The recoil ejection of OH from the surface of α-quartz SiO2(0001) + 3.5 HCl nm⁻² (added to the bare, siloxane-closed surface) (kick along the outward normal to the group OH as a whole, which has 1 O-Si bond to the surface and whose O lies 0.72 Å below the highest atom, 1.44 nm² cell at 0 K) was studied in r²SCAN molecular dynamics (remark: not checked against measurements), where its kinetic energy left in the outward centre-of-mass motion of OH once free of the surface, estimated for a recoil of 6.983 eV equals 0.09 eV and its kinetic energy left in the outward centre-of-mass motion of OH once free of the surface, estimated for a recoil of 8.592 eV equals 2.08 eV.